We ran SevenNet-0 (machine-learned potential) on orthorhombic Nb3C in #71 and found that its mean atomic volume is 16 Å^3/atom.